reaction InH₃(OH₂)(g) → InH₃(g) + H₂O(g) | PBE0-D3(BJ)//ωB97X-D3(BJ) (remark: not checked against measurements) | bond dissociation energy at 0 K: 0.41 eV
amorphous In-Ga-Zn-O (In:Ga:Zn = 2:2:1), O atom (bonded to 2 In, 1 Ga and 1 Zn; 3.78 Å from the defect) at interstitial H (charge -1; as a hydroxyl; nearest metals Zn at 2.3 Å, Ga at 2.4 Å, Ga at 2.4 Å, In at 2.8 Å and In at 2.9 Å) | DFT (r2SCAN) (remark: such values missed their lab check; a learned potential made the glass; it may ionize in a larger cell; metals trap two of the electrons, and in HSE06 such forms are almost never as stable as charge +1) | oxygen-17 quadrupolar coupling C_Q: -2.45 MHz | quadrupolar asymmetry parameter η_Q: 0.76
clean W(110) surface, reaction [C6H13S]* + Hf(NMe2)4 → NMe2* + [C6H13S]Hf(NMe2)3 (Hf(NMe2)4 = tetrakis(dimethylamido)hafnium) at a full inhibitor layer of hexanethiol (bound by HexSH → C6H13S* + ½ H2; 6.1 per nm²), less one molecule per cell,, supercell area 1.48 nm², p_gas = 10 Pa | transition-state theory on rev-vdW-DF2//r2SCAN+rVV10 (remark: not checked against measurements; from a constrained structure, not a true saddle; the final products' energy is unknown; the reference layer relaxed to a lower form; with estimated vibrations) | log10 of the net rate per site in s⁻¹ at 150 °C, for this reaction in the absence of competing ones: -81.6 | log10 of the net rate per site in s⁻¹ at 250 °C, for this reaction in the absence of competing ones: -67.3 | log10 of the net rate per site in s⁻¹ at 350 °C, for this reaction in the absence of competing ones: -57.5
low-density non-crystalline InGaZnO₄ (mass density 5.53 g/cm³), In atom (bonded to 5 O; 3.99 Å from the defect) at an O vacancy (charge 0; the missing O was bonded to 1 In, 1 Ga and 2 Zn; nearest metals In at 1.9 Å, Zn at 2.0 Å, Zn at 2.2 Å, Ga at 2.3 Å and Zn at 3.6 Å) | DFT (r2SCAN) (remark: such values missed their lab check, which had only other elements; a learned potential made the glass) | ¹¹⁵In C_Q: 90 MHz | quadrupolar asymmetry parameter η_Q: 0.34
dissociation of adsorbed CO₂ into adsorbed CO and O on Mo(110) | RPBE//rev-vdW-DF2 | activation energy (E_a) relative to the adsorbed reactant state: 0.19 eV | apparent activation barrier, referenced to the gas-phase reactant: -0.39 eV
SF₆ + bare rutile TiO₂(110) system, undissociated, 0.87 molecules/nm² | RPBE-D3//r2SCAN+rVV10 (remark: not checked against measurements; depends on the slab's thickness) | E_slab+ads − E_slab − E_ads,free: -0.25 eV
an adlayer of NO on Al-terminated Al3Ti(110), 1.4 nm² cell | rev-vdW-DF2 (remark: the surface itself rearranges; at best metastable in rev-vdW-DF2) | Φ(θ = 2.9 nm⁻²): 4.41 eV | Φ(θ = 5.7 nm⁻²): 5.26 eV
*SiHN(CH₃)₂ → *SiN(CH₃)₂ + *H on t-MoSi₂(112) (tetragonal phase, Si-terminated) | r2SCAN+rVV10//rev-vdW-DF2 (remark: not checked against measurements; the surface itself rearranges) | reaction energy E_rxn, non-interacting separate adsorbates: 0.19 eV
Co-doped polar orthorhombic HfO₂ (Pca2₁) with Co on 6.25% of cation sites and charge-compensating vacancies on 3.12% of O sites, fully relaxed, one Hf₃₀Co₂O₆₂ SQS, uniform shift-across (SA) switching path through Pbcm, O passing through the cation planes | r2SCAN+rVV10 (remark: not checked against measurements) | polarization reversal barrier: 148.7 meV per formula unit | energy difference between the reversed and initial states at fixed dopant positions: 0.1 meV per formula unit | half of the polarisation reversal 2P_s along the c-axis: 65.6 μC/cm²
solid Ga(C3H9As)I3 (C3H9As has SMILES C[As](C)C), molecular crystal, space group P-1 | rev-vdW-DF2 (remark: this method missed its lab check on differences between like compounds) | zero-point energy change on sublimation: -1.9 kJ/mol
hydroxylated α-Al2O3(0001), with 15.3 bridging OH per nm², band of the O-H stretch of OH bonded to two Al and Hf (one mode per cell) at the reacting site after the step O-H* + Hf(OMe)4 → O-Hf(OMe)3* + MeOH, 1.4 nm² cell | DFT (PBEsol) (remark: not checked against measurements; the product may have lower forms; rough, from few k-points) | IR intensity per cell summed over both in-plane directions: 87 km/mol
amorphous In-Ga-Zn oxide (In:Ga:Zn = 1:2:1), O atom (bonded to 2 Ga and 1 Zn; 3.50 Å from the defect) at an O vacancy (charge +2; the missing O was bonded to 1 In and 2 Ga; nearest metals In at 1.8 Å, Ga at 2.1 Å, Ga at 2.9 Å, Zn at 3.2 Å and Ga at 3.3 Å) | LAK on r2SCAN geometries (remark: such values missed their lab check; a learned potential made the glass) | oxygen-17 quadrupolar coupling C_Q: -2.52 MHz
beta-Si₃N₄, Zn atom occupying a Si lattice site, total magnetization (μB): 1 for q = -1, 0 for q = -2 | HISS (remark: such values missed their lab check) | vertical transition energy for radiative electron capture, initial charge state -1: 3.64 eV | vertical absorption energy for exciting an electron from the defect at charge -2 to the conduction band: 5.56 eV | vertical optical emission energy, defect to valence band, charge -2 before capture: 1.06 eV | vertical photoionisation energy for hole release from charge state -1: 2.99 eV
rocksalt MgO, B atom occupying a Mg lattice site paired with a B atom occupying a Mg lattice site, charge 0, C2 symmetry, local vibrational mode: the 6th highest of 6 | DFT (r2SCAN) (remark: its lab check passed, but had no case like this; the structure may be metastable in r2SCAN; may lie within the host's longitudinal optical band) | harmonic vibrational frequency: 719 cm⁻¹ | harmonic frequency with both ¹¹B atoms of the defect replaced by ¹⁰B: 737 cm⁻¹ | ω_harm (¹⁶O→¹⁸O, one O at 1.49 Å from defect B): 716 cm⁻¹
bare NiSi (010) substrate (Pnma axes, b < a, c), O atom (bonded to 2 Si of the surface; one of 2 alike) of reacted O2 (split into 2 × O (on Si)), adsorbed at a surface density of 0.89 × 10¹⁴ per cm² | r2SCAN ΔSCF on r2SCAN+rVV10 geometries (remark: not checked against measurements; the thin slab distorts; the surface is metastable, as it has a lower form; other products may be lower) | oxygen 1s core-electron binding energy shift (ΔCEBE) from O bonded to 2 H in gaseous H₂O, after addition of the work function of the surface without adsorbate: -4.78 eV | oxygen 1s chemical shift (initial-state part, relative to oxygen bonded to 2 H in H₂O vapour, after adding the work function of the surface without adsorbates): 0.51 eV | relaxation contribution to the O 1s chemical shift relative to O bonded to 2 H in the free H₂O molecule, after addition of the adsorbate-free substrate's work function: -5.29 eV
C₂H₆NO⁻ dissolved in water, singlet; ligand, in any protonation state: ethanolamine | B3LYP-D4/C-PCM with no outer waters | d(N–H) of the most positively charged hydrogen: 1.023 Å | zero-point energy: 220.1 kJ/mol
aqueous cleavage of the B-N bond of B(OH)2-NHBH2 (a cluster model of boron nitride) by F⁻, associative attack at 1 molar etchant, with 3 more water molecules included explicitly | ωB97M-V/C-PCM//B3LYP-D4 (remark: this method missed its lab check) | Gibbs free energy of activation ΔG‡ at 25 °C for the greatest climb from the reactants or any previously reached minimum: 111.9 kJ/mol | lg(k/s⁻¹) per bond from Eyring theory at 25 °C and c(etchant) = 1 mol/L: -6.8
hydroxylated monoclinic ZrO2(-111), with 2.3 terminal OH, 2.3 bridging OH and 2.3 H2O per nm², reaction O-H* + Hf(NEtMe)4 → O-Hf(NEtMe)3* + HNEtMe (first ligand exchange), surface cell area 1.33 nm² | r2SCAN+rVV10 (remark: other bonds change too) | change in the pre-reaction adsorption energy on including ZPE: -0.03 eV
an SnS-type monolayer of GeSe, at -2% strain along the zigzag axis with the other axis held, relaxed from a polar start | DFT (r2SCAN) (remark: not checked against measurements) | theoretical VBM–CBM gap: 1.66 eV
BeO [P63mc], I2 stacking fault on (0001), under 2% compressive biaxial strain in the plane, repeated every 48 Å | HSE06 on r2SCAN geometries (remark: not checked against measurements) | theoretical BGN: 0.408 eV | VBM shift relative to the perfect crystal: 0.046 eV | conduction band offset relative to the perfect crystal (positive upward): -0.362 eV | theoretical E_g without the fault: 9.871 eV
Ge–H bond-breaking reaction of SiGe with HF in aqueous media (cluster model: GeH(SiH₃)F–H), associative attack at 1 molar etchant, with 3 more water molecules included explicitly | r2SCAN-D4/SMD//B3LYP-D4 (remark: this method missed its lab check; in ωB97M-V/SMD it lies below a neighboring minimum, so is no barrier from that side) | G(TS1) − ΣG(isolated reactants) at 25 °C (Ge–F bond formation and 2 H transfers): 27.1 kJ/mol
low quartz (SiO₂), Si vacancy, total magnetization (μB): 0 for q = -2, 1 for q = -3 | hybrid DFT (HSE06) (remark: a lower electronic state was found; an unsure charge correction; such energies were too low in their lab check) | vertical absorption energy for exciting an electron from the defect at charge -3 to the conduction band: 5.62 eV | vertical optical emission energy, defect to valence band, charge -3 before capture: 2.20 eV
gaseous Fe(CO), name: carbonyliron | ωB97M-V//ωB97X-D3(BJ) (remark: the triplet is spin-contaminated, so the true gap may differ much; a ground state's spin is unsure; the neutral has a lower form) | triplet energy relative to the quintet (without ZPE): -0.18 eV
wurtzite Al₀.₇₅Sc₀.₂₅N co-doped with Ca (8.33% of cation sites) and Zr (8.33% of cation sites), fully relaxed, single Al₂₈Sc₁₂Zr₄Ca₄N₄₈ SQS, single domain | r2SCAN+rVV10 (remark: this method missed its lab check) | d33 piezoelectric coefficient: 28.1 pm/V | d31 piezoelectric coefficient: -10.4 pm/V | d15 piezoelectric coefficient: -3.0 pm/V | d33,f (clamped film, along c): 13.85 pm/V